DFT results

1. Zr2N2S in P63/mmc, +1.5% shear strain between [1-100] and [11-20]: r2SCAN conduction-band effective mass 0.43 m_e
2. ZnSnO₂ in P4mm: rev-vdW-DF2 calculated E_gap 1.50 eV
3. SnBi2Te4, sheet: PBEsol IP 5.09 eV
4. Sb3GaAs4 in P3m1, at 1 GPa: PBEsol calculated E_gap 0.00 eV
5. MgCdSn₂O₄ in Amm2: PBE cell volume per atom 15.7 Å³/atom
6. RbH₈ScN₄ in P4/n: r2SCAN conduction-band effective mass 0.46 m_e
7. RuNi3Si8 in Cmmm, -1% biaxial strain in the (001) plane: PBEsol a-axis length 7.662 Å, b 10.75 Å, c 3.878 Å, density ρ 5.215 g cm⁻³, average distance from each atom to its closest neighbor 2.335 Å, smallest first-neighbour distance of ruthenium 2.382 Å
8. L12 Fe₃Al: PBE magnetization M 1.73 μ_B/atom [observed: Fe3Al (Fm-3m): saturation moment per atom 1.3 μB]